r2SCAN+rVV10 gives a polar o-phase (Pca21) ZrO2 (101) film with 6 layers of metal ions and vacuum on both sides (polar axis [001], positive face: F⁻ added, negative face: O → F, 1 each per 37 Å²) (remark: not checked against measurements) a polar displacement at the film center normalized to the bulk value (along the bulk polar direction) of 110 %, a mid-film cation–anion polar displacement (in-plane magnitude) of 0.213 Å and a cation off-centring towards the positive face, measured relative to the anions at the film centre of 0.235 Å. transition-state theory on rev-vdW-DF2//r2SCAN+rVV10 gives the reaction HfCp(OMe)3 → Hf(OMe)3* + C5H5* (HfCp(OMe)3 = (cyclopentadienyl)trimethoxohafnium) on bare W(110) (1.13 nm² cell, gas at 10 Pa) (remark: this method missed its lab check on sticking probabilities; the product can fall back, so it assumes a further step that takes 1 s; with estimated vibrations) a log10(r_net / s⁻¹) per site at 150 °C, competing reactions neglected of -2.1, a log10(r_net / s⁻¹) per site at 250 °C, competing reactions neglected of 0.8, a log10(r_net / s⁻¹) per site at 350 °C, competing reactions neglected of 2.3 and a log10(r_net / s⁻¹) per site at 450 °C, competing reactions neglected of 2.2. HSE gives interstitial H in amorphous InGaZnO4 (cooled at 270 K/ps) (remark: a learned potential made the glass; not checked against measurements; the RPA puts such levels lower in energy; some of its traps are shallow in r2SCAN, and may ionise in a larger cell) an inter-sample standard deviation of the +1/-1 thermodynamic charge transition level, between the lowest-energy sites of each charge state of 0.25 eV. RPBE//rev-vdW-DF2 predicts that adsorbed layer of P atoms on Al/Co-terminated CoAl(110) (lateral cell area: 0.91 nm²) (remark: not checked against measurements; lies above a mixture of thinner and denser layers in rev-vdW-DF2) has a mean energy of formation per adsorbate from PH3(g) and H2(g) at 14.3 per nm² of -0.49 eV.